Computed values

formula; symmetry; functional; remark; result
CaCu2S2; P-3m1; PET-OMAD-S (machine-learned potential); -; volume per atom 16 Å³/atom
Mn3Pb; P4mm; MACE-MPA-0 (machine-learned potential); doubtful; compression modulus 65 GPa